Crystal, Symmetry, Case, Method, Remark, Formation energy [eV]
Sn3SiS8, -, "neutral S monovacancy (VS) (site 2 of 3) in a sheet, 24-atom host supercell, chemical potentials taken from the elemental phases", PET-OMat-S (machine-learned potential), -, 1.24
hexagonal La2O3, -, "neutral O monovacancy (VO) (6-fold site), 30-atom supercell, La-rich conditions", GGA-PBE, doubtful: it includes the strain energy of another functional's geometry, 0.79
Al2SbBi, "P-4m2, tetragonal", "neutral Bi monovacancy (VBi), 32-atom host supercell, chemical potentials taken from the elemental phases", PET-MAD-S 1.6 (machine-learned potential), -, 3.18
HfSiO4, "I4_1/amd, tetragonal", "neutral Si monovacancy (VSi), 36-atom host supercell, chemical potentials taken from the elemental phases", PW91, doubtful: it includes the strain energy of another functional's geometry, 14.21
InGaAl2O6, R3, "neutral Al vacancy (site 1 of 2), 40-atom cell, from the pure elements", LAK, doubtful: it includes the strain energy of another functional's geometry, 12.59
In2AlAs3, I-4m2, "neutral Al vacancy, 30-atom cell, from the pure elements", optB88-vdW, doubtful: it includes the strain energy of another functional's geometry, 3.73
GeSn5N8, "F-43m, cubic", "neutral N monovacancy (VN) (next to 4 Sn), 28-atom host supercell, chemical potentials taken from the elemental phases", LAK, doubtful: it includes the strain energy of another functional's geometry, 2.24
WMoS3Se, P3m1, "neutral S-on-Mo antisite, 24-atom cell, from the pure elements", PBE+D3(BJ), -, 5.66